Computed values

Ge2HfSiN4O2 (space group P1)
functional: PBEsol
remark: doubtful: the cell and its end members may not have kept one structure
E_mix (ref. GeSiN2O and GeHfN2O, both Cm): 31.71 meV atom⁻¹